First-principles data

Task: estimate the r²SCAN+rVV10 result for a surface Ga atom (bonded to 3 O, and to N of the adsorbate; 0.9 Å below the adsorbate-free surface's top heavy atom) beside reacted Hf(NEtMe)4 (turned into C12H33HfN4 (with H from the slab, on Ga and O)) on non-crystalline InGaZnO4 carrying 6.9 OH per nm² of surface (coverage 0.43 × 10¹⁴ cm⁻²) (remark: one small patch, and a learned potential made the glass; the surface is metastable, as it has a lower form; other products may be lower).
Answer: shortest Ga–O bond length 1.84 Å, Ga-O bond length (max) 1.89 Å and r(Ga_surf–N_ads) 1.97 Å

Task: estimate the r²SCAN+rVV10 result for a surface Ga atom (bonded to 4 O, and to N of the adsorbate; 1.9 Å below the adsorbate-free surface's top heavy atom) beside the adsorbed product of the step OH* + NH3 → NH2* + H2O on hydroxylated β-Ga2O3(010) surface with 5.8 terminal and 5.8 bridging OH groups per nm² (coverage 0.73 × 10¹⁴ cm⁻²) (remark: the product may have lower forms).
Answer: shortest Ga–O bond length 1.88 Å, Ga-O bond length (max) 2.09 Å and r(Ga_surf–N_ads) 1.91 Å